DFT results

According to r2SCAN+DMFT at 600 K with a fixed double counting, paramagnetic, Mn5GeB2 in I4/mcm, #140 (double counting: fixed, bands: r2scan, kelvin: 600) has a band gap of the paramagnetic state from DMFT of 0.0 eV, a long-time μ_loc (DMFT) of 1.53 μ_B and an instantaneous on-site magnetic moment m_inst (DMFT) of 2.36 μ_B.